Simulation summary

Within r2SCAN+rVV10, the reaction O-H* + O-VCl3* → (O)2VCl2* + HCl (later ligand exchange; following O-H* + VCl4 → O-VCl3* + HCl; the grafted V is bonded to one O and one OH of the surface) on amorphous SiO$_2$ with an areal OH density of 4.1 groups/nm² (1.45 nm² cell) (remark: one patch of a glass that a learned potential made) is found to have a Bader charge on the reacting O atom in the transition state of -1.39 e, a Bader charge on the reacting H atom in the transition state of 0.49 e, a Bader charge on the reacting V atom in the transition state of 2.04 e and a Bader charge on the reacting Cl atom in the transition state of -0.49 e.

Within r2SCAN+rVV10, the reaction Zr(NMe2)4 → Zr(NMe2)3* + NMe2* (dissociative adsorption) on monoclinic ZrO$_2$($\bar{1}$11), bare (1.33 nm² cell) (remark: other bonds change too; the saddle covers only a later part of the step; charges from the smooth valence density) is found to have a net Bader charge of the reacting O at the TS of -1.35 e and a net Bader charge of the reacting N at the TS of -1.26 e.

The reaction Fe(CO)5 → Fe(CO)4* + CO (neutral ligand's displacement) on hydroxylated monoclinic HfO$_2$($\bar{1}$11) with 2.3×10¹⁴ cm⁻² terminal and 2.3×10¹⁴ cm⁻² bridging OH groups (1.31 nm² cell) was studied in r2SCAN+rVV10, where its Bader charge on the reacting O atom in the transition state equals -1.33 e, its Bader charge on the reacting Fe atom in the transition state equals 0.94 e and its Bader charge on the reacting C atom in the transition state equals 0.81 e.